{"compound": "one Ir atom adsorbed on free-standing monolayer graphene with a pentagon-heptagon grain boundary of tilt angle 21.8°", "system": "where it lands", "method": "r²SCAN+rVV10", "remark": "the spin state depends on the k-mesh", "Hirshfeld atomic spin moment, Ir [μB]": 0.00, "total spin magnetic moment [μB]": 0}